Calculated properties

V3Ru2Rh [P4/mmm] by r²SCAN -> electric field gradient (EFG) V_zz at ruthenium nuclei 0.29 ×10²¹ V/m², (V_xx − V_yy)/V_zz at the Ru site 0.00, Ru quadrupolar coupling magnitude 3.22 MHz, highest NQR transition frequency for Ru 0.967 MHz, electric field gradient (EFG) V_zz at rhodium nuclei 2.07 ×10²¹ V/m², (V_xx − V_yy)/V_zz at the Rh site 0.00
Zn3Ga [P21/m, #11] by r²SCAN -> electric field gradient (EFG) V_zz at gallium nuclei -9.38 ×10²¹ V/m², (V_xx − V_yy)/V_zz at the Ga site 0.35, Ga quadrupolar coupling magnitude 38.8 MHz, highest NQR transition frequency for Ga 19.8 MHz
TlCaO2Br [P21/m, #11] by r²SCAN -> electric field gradient (EFG) V_zz at thallium nuclei -49.2 ×10²¹ V/m², (V_xx − V_yy)/V_zz at the Tl site 0.49, electric field gradient (EFG) V_zz at calcium nuclei 3.43 ×10²¹ V/m², (V_xx − V_yy)/V_zz at the Ca site 0.30, Ca quadrupolar coupling magnitude 3.38 MHz, highest NQR transition frequency for Ca 0.719 MHz
Li2FeGeO4 [Pmn21, #31] by r2SCAN+U -> electric field gradient (EFG) V_zz at germanium nuclei -0.61 ×10²¹ V/m², (V_xx − V_yy)/V_zz at the Ge site 0.98, Ge quadrupolar coupling magnitude 2.89 MHz, highest NQR transition frequency for Ge 0.442 MHz
LaIrPdSb2 [P4/nmm] by r²SCAN -> electric field gradient (EFG) V_zz at lanthanum nuclei 1.78 ×10²¹ V/m², (V_xx − V_yy)/V_zz at the La site 0.00, La quadrupolar coupling magnitude 8.87 MHz, highest NQR transition frequency for La 1.90 MHz, electric field gradient (EFG) V_zz at palladium nuclei -1.94 ×10²¹ V/m², (V_xx − V_yy)/V_zz at the Pd site 0.00
C6H12CuN2O8 [Fdd2, #43] by r2SCAN+rVV10 -> electric field gradient (EFG) V_zz at nitrogen nuclei 0.73 ×10²¹ V/m², (V_xx − V_yy)/V_zz at the N site 0.93, N quadrupolar coupling magnitude 0.361 MHz, highest NQR transition frequency for N 0.354 MHz, electric field gradient (EFG) V_zz at copper nuclei -14.7 ×10²¹ V/m², (V_xx − V_yy)/V_zz at the Cu site 0.14
NpMoC2 [Pnma] by r²SCAN -> electric field gradient (EFG) V_zz at molybdenum nuclei 7.05 ×10²¹ V/m², (V_xx − V_yy)/V_zz at the Mo site 0.62, Mo quadrupolar coupling magnitude 3.75 MHz, highest NQR transition frequency for Mo 1.06 MHz
TlWH2Cl8 [P-1, #2] by r2SCAN+U+rVV10 -> electric field gradient (EFG) V_zz at thallium nuclei 1.37 ×10²¹ V/m², (V_xx − V_yy)/V_zz at the Tl site 0.85, electric field gradient (EFG) V_zz at tungsten nuclei 20.0 ×10²¹ V/m², (V_xx − V_yy)/V_zz at the W site 0.32, electric field gradient (EFG) V_zz at hydrogen nuclei 2.06 ×10²¹ V/m², (V_xx − V_yy)/V_zz at the H site 0.02
CaSnF4 [P4/mmm, #123] by r²SCAN -> electric field gradient (EFG) V_zz at calcium nuclei 0.49 ×10²¹ V/m², (V_xx − V_yy)/V_zz at the Ca site 0.00, Ca quadrupolar coupling magnitude 0.483 MHz, highest NQR transition frequency for Ca 0.103 MHz, electric field gradient (EFG) V_zz at tin nuclei -0.92 ×10²¹ V/m², (V_xx − V_yy)/V_zz at the Sn site 0.00
CaPdTeO6 [P-31c, #163] by r²SCAN -> electric field gradient (EFG) V_zz at calcium nuclei -1.73 ×10²¹ V/m², (V_xx − V_yy)/V_zz at the Ca site 0.00, Ca quadrupolar coupling magnitude 1.70 MHz, highest NQR transition frequency for Ca 0.365 MHz, electric field gradient (EFG) V_zz at tellurium nuclei 5.64 ×10²¹ V/m², (V_xx − V_yy)/V_zz at the Te site 0.00
TaRh3Zn2 [Cmmm, #65] by r²SCAN -> electric field gradient (EFG) V_zz at tantalum nuclei 4.75 ×10²¹ V/m², (V_xx − V_yy)/V_zz at the Ta site 0.33, Ta quadrupolar coupling magnitude 364 MHz, highest NQR transition frequency for Ta 77.2 MHz
Sc2Pd3Si2 [Pbam] by r²SCAN -> electric field gradient (EFG) V_zz at scandium nuclei 1.75 ×10²¹ V/m², (V_xx − V_yy)/V_zz at the Sc site 0.77, Sc quadrupolar coupling magnitude 9.29 MHz, highest NQR transition frequency for Sc 1.86 MHz, electric field gradient (EFG) V_zz at silicon nuclei -2.22 ×10²¹ V/m², (V_xx − V_yy)/V_zz at the Si site 0.84
Fe2Rh7Pt2 [P-1] by r²SCAN -> electric field gradient (EFG) V_zz at iron nuclei -0.91 ×10²¹ V/m², (V_xx − V_yy)/V_zz at the Fe site 0.41
C10H8ClN3O2 [P-1, #2] by r2SCAN+rVV10 -> electric field gradient (EFG) V_zz at chlorine nuclei 34.8 ×10²¹ V/m², (V_xx − V_yy)/V_zz at the Cl site 0.09, Cl quadrupolar coupling magnitude 68.7 MHz, highest NQR transition frequency for Cl 34.4 MHz
CeNiP2 [I-4m2, #119] by r²SCAN -> electric field gradient (EFG) V_zz at nickel nuclei 1.45 ×10²¹ V/m², (V_xx − V_yy)/V_zz at the Ni site 0.00, Ni quadrupolar coupling magnitude 5.69 MHz, highest NQR transition frequency for Ni 2.84 MHz, electric field gradient (EFG) V_zz at phosphorus nuclei 7.79 ×10²¹ V/m², (V_xx − V_yy)/V_zz at the P site 0.20
CuInCr4Te8 [F-43m, #216] by r2SCAN+rVV10 -> electric field gradient (EFG) V_zz at copper nuclei 0.00 ×10²¹ V/m², electric field gradient (EFG) V_zz at indium nuclei 0.00 ×10²¹ V/m², electric field gradient (EFG) V_zz at chromium nuclei -1.26 ×10²¹ V/m², (V_xx − V_yy)/V_zz at the Cr site 0.00, Cr quadrupolar coupling magnitude 4.57 MHz, highest NQR transition frequency for Cr 2.28 MHz